First-principles data

6H-perovskite Ba3LaRu2O9, Re-for-Ru substitution, 1 in 4 by DFT-r2SCAN (remark: doubtful) -> lattice parameter a 5.968 Å, c 14.95 Å, ⟨d⟩ from the doped site to its 6 NNs 1.954 Å, change in cell volume per atom 0.491 %
tetragonal Co2Pt3 (space group I4/mmm), (110) face, 3.8 Å film by DFT-HSE06 -> density of states N(E) averaged over approximately E_F ± 0.2 eV 0.358 states/eV per atom, spin polarisation of the electronic states near the Fermi level -23.83 %, largest single-site spin moment (m_max) 2.550 μB
tetragonal MgBeSi2P4 (space group I-4), Sn-for-Si substitution (site 2 of 2), 1 in 10 by PBE0 -> computed maximum gap around the Fermi energy 2.616 eV, computed energy of the lowest unoccupied state relative to the highest occupied state 2.616 eV
monoclinic ordered GeSe0.5Te0.5 (space group Cm), (010) face, 10.1 Å film by DFT-HSE06 -> E_vac − E_CBM 4.04 eV
Na2Li2PbSb2, (10-11) film, about 8 Å thick (on the ordered crystal's own axes), with In for the outermost Li by DFT-r2SCAN -> valence band maximum below the vacuum level 4.34 eV
hexagonal Mg6AuBi2 (space group P-62m) by PBEsol+SOC -> density of states N(E) averaged over approximately E_F ± 0.4 eV 0.265 states/eV per atom
Ti2AlN (space group P63/mmc), Na substituting for Al, 1 in 8 by DFT-r2SCAN -> density of states N(E) averaged over approximately E_F ± 0.4 eV 0.496 states/eV per atom
Sr3As2 (space group P-3m1), C substituting for As, 1 in 12 by DFT-PBEsol -> net spin magnetic moment per cell 1.002 μB, largest single-site spin moment (m_max) 0.333 μB
rhombohedral Mg3Au2Ag2 (space group R-3m), (0001) face, 20.1 Å film by DFT-r2SCAN (remark: doubtful) -> density of states N(E) averaged over approximately E_F ± 0.2 eV 0.252 states/eV per atom
Cs2AuMnBr6 (space group I4/mmm), (100) surface, 15.4 Å film by DFT-HSE06 -> computed bandgap 1.49 eV
cubic cadmium selenide (space group Fm-3m), Zn-for-Cd substitution, 1 in 16 by PET-OMat-S (machine-learned potential) -> energy of substitution 0.18 eV
tetragonal Ag2HgGeTe4 (space group I-42m), (100) face, 15.8 Å film by HSE12s -> valence band maximum below the vacuum level 5.90 eV
MoCr8, (101)-oriented slab, about 8 Å thick ({310} on the underlying cubic axes), with V for the outermost Cr by DFT-HSE06 -> computed bandgap 0.00 eV
tetragonal Hf4VN4 (space group I4/m), (100) face, 6.9 Å film by DFT-HSE06 -> density of states N(E) averaged over approximately E_F ± 0.2 eV 0.300 states/eV per atom
tetragonal V2RhPd2 (space group I4/mmm) by DFT-PBEsol -> elastic modulus C33 359.2 GPa, elastic modulus C44 117.5 GPa, Voigt-Reuss-Hill Poisson ratio ν_VRH 0.308, polycrystalline longitudinal elastic wave velocity v_l 5.981 km/s, polycrystalline shear wave velocity 3.153 km/s, θ_D^el 439.5 K
monoclinic BaCa3Pd2O6 (space group C2) by revTPSS (remark: doubtful: it includes the strain energy of another functional's geometry) -> enthalpy of formation -2.07 eV/atom
orthorhombic Ag5Cu2Au (space group Pmm2) by EAM (force field) -> incompressibility 115 GPa
trigonal RbK3Na2As2 (space group P3m1), neutral Rb vacancy, 32-atom cell by BEEF-vdW (remark: doubtful) -> net spin magnetic moment per cell 0.496 μB, largest single-site spin moment (m_max) 0.046 μB
ordered W0.5Mo0.5Te2, Nb-for-W substitution in a sheet, 1 in 6 by DFT-HSE06 (remark: doubtful: it includes the strain energy of another functional's geometry) -> energy of substitution -1.16 eV
trigonal MgZn3S2Se2 (space group P3m1), Te-for-S substitution (site 2 of 4), 1 in 12 by DSH -> computed maximum gap around the Fermi energy 3.159 eV, computed energy of the lowest unoccupied state relative to the highest occupied state 3.159 eV
orthorhombic silicon diselenide, Ir-for-Si substitution, 1 in 12 by DFT-PBEsol (remark: doubtful: it includes the strain energy of another functional's geometry) -> energy of substitution 2.58 eV
rhombohedral V3Ru3Ga2 (space group R3m) by DFT-PBEsol -> cell volume per atom 13.2 A^3/atom
AuNbS3 (space group P21/m) by r2SCAN+D3(BJ) -> enthalpy of formation -0.78 eV/atom
orthorhombic LiCu2AgO4 (space group Pmm2) by SevenNet-l3i5 (machine-learned potential) -> cell volume per atom 11.7 A^3/atom
monoclinic Ca2BN (space group C2/m), neutral Ca vacancy (3-fold site), 24-atom cell, from the pure elements by DFT-PBEsol -> energy of formation 2.52 eV
tetragonal Ta4Ag7PdCu4 (space group I4mm) by DFT-r2SCAN -> cell volume per atom 15.7 A^3/atom
Nb5Ga3, (101)-oriented slab, about 11 Å thick by DFT-HSE06 -> vacuum work function 4.05 eV
monoclinic Nb2Pt2Ag5Pd3 (space group Cm) by SCAN+rVV10 (remark: doubtful: it includes the strain energy of another functional's geometry) -> enthalpy of formation -0.19 eV/atom
monoclinic Zr2FePtSbAs (space group Cc) by DFT-PBEsol -> cell volume per atom 18.8 A^3/atom
tetragonal SrAu5Zn (space group I-4m2) by DFT-PBEsol -> density of states N(E) averaged over approximately E_F ± 0.2 eV 0.400 states/eV per atom, G_Hill 30.23 GPa, Young's modulus E in the Hill approximation 83.64 GPa, elastic modulus C11 153.6 GPa, elastic modulus C12 119.7 GPa, elastic modulus C13 78.72 GPa
GdTaO4 (space group P2/c) by DFT-PBEsol -> computed maximum gap around the Fermi energy 3.479 eV, computed energy of the lowest unoccupied state relative to the highest occupied state 3.479 eV
monoclinic BiInSb2Se6 (space group Cm), freestanding sheet, 2 layers by HSE06+D3 -> computed minimum direct band gap 1.269 eV, hole conductivity effective mass (directional harmonic mean) 0.807 m0